With r²SCAN+rVV10, we obtain for Rb2SnBr2F2 (Pnma) a theoretical minimum direct band gap of 4.03 eV.